Q: What does r2SCAN+rVV10 give for Mg₃O₂(TeO₃) (space group P3̄m1)?
A: The mean atomic volume is 13 Å³/atom.

Task: estimate the r²SCAN result for NaTiHg (space group Pbcm).
Answer: mean atomic volume 22 Å³/atom

Q: What does r²SCAN give for CaTcSiO5 (space group C2/c)?
A: The mean atomic volume is 12 Å³/atom.

Task: estimate the r²SCAN result for hexagonal indium manganite (space group P6₃cm).
Answer: mean atomic volume 11 Å³/atom